Computed values

monoclinic CdC₅ONH₅Cl₂ (space group C2/c) by r2SCAN and r2SCAN+rVV10 => clamped-ion dielectric permittivity ε(∞) 2.98, ε_ionic 2.90, optical refractive index 1.73, linear birefringence 0.226, below-bandgap Fresnel reflectance 0.071, clamped-ion polarisability 17.8 Å³ per formula unit
orthorhombic Ca₃P₄ (space group Fdd2) by DFT-r2SCAN (remark: signs depend on the cell's orientation) => lattice-mediated part of the Pockels coefficient r51 -1.24 pm/V, lattice-mediated part of the Pockels coefficient r33 -1.74 pm/V, lattice-mediated part of the Pockels coefficient r13 -0.79 pm/V, lattice-mediated part of the Pockels coefficient r23 -0.24 pm/V, lattice-mediated part of the Pockels coefficient r42 -1.24 pm/V
tetragonal Rb₂LaNb₂O₇Cl (space group P4/mmm), hole transport by r2SCAN + spin-orbit coupling => thermoelectric power (TEP) at 900 K with doping of 1e+18 per cubic centimetre 847 uV/K, thermoelectric power (TEP) at 900 K with doping of 1e+19 per cubic centimetre 649 uV/K, thermoelectric power (TEP) at 900 K with doping of 1e+20 per cubic centimetre 451 uV/K, thermoelectric power (TEP) at 900 K with doping of 1e+21 per cubic centimetre 253 uV/K
monoclinic Mg₂ZnTe₃ (space group Cc) by r2SCAN+rVV10 and r2SCAN (remark: signs depend on the cell's orientation) => d31 coefficient 1.1 pC/N, d32 coefficient 1.2 pC/N, d33 coefficient -2.4 pC/N, d35 coefficient -0.3 pC/N
rhombohedral Pt₂Te₃ (space group R-3m) by PBEsol + spin-orbit coupling => resistivity at 300 K with current parallel to a 17 μΩ-cm, ρ (I ∥ c) at 300 K 56 μΩ-cm
Rb3Ti2Cl9 (space group Cmc21) by r2SCAN+U+rVV10 and HSE06 (remark: has imaginary modes) => static k value 7.3
monoclinic BaSrCaWO₆ (space group Cm) by DFT-r2SCAN => refractive index for light polarized at θ = 43° from z and φ = 0° from x 2.019, refractive index for light polarized along the b axis 2.019, refractive index for light polarized at θ = 47° from z and φ = 180° from x 2.024
Ga2SeS2 (space group Cc) by DFT-r2SCAN => maximum thickness-shear electromechanical coupling coefficient k² 1.7 %, maximum clamped-film piezoelectric constant e31,f 0.27 C/m2, largest piezoelectric energy harvesting (PEH) figure of merit 0.71 GPa
triclinic MgMo₂O₂(PO₄)₂ (space group P-1), at a temperature of 600 K by r2SCAN+U => wavenumber below which vibrational modes carry 50% of the heat current 89 cm-1, wavenumber below which vibrational modes carry 90% of the heat current 309 cm-1
K3BiF7 (space group Cm) by DFT-r2SCAN (remark: has imaginary modes; without LO-TO splitting) => highest phonon wavenumber at q = 0 (without LO–TO splitting) 444 cm-1
monoclinic AuS (space group C2/m), hole transport by HSE06 + spin-orbit coupling => thermoelectric power (TEP) at 300 K with doping of 1e+18 per cubic centimetre 486 uV/K, thermoelectric power (TEP) at 300 K with doping of 1e+19 per cubic centimetre 293 uV/K, thermoelectric power (TEP) at 300 K with doping of 1e+20 per cubic centimetre 140 uV/K, thermoelectric power (TEP) at 300 K with doping of 1e+21 per cubic centimetre 45 uV/K
trigonal NaTlF₄ (space group P3₁21) by DFT-r2SCAN (remark: signs depend on the cell's orientation) => r11^el 0.02 pm/V, r41^el 0.00 pm/V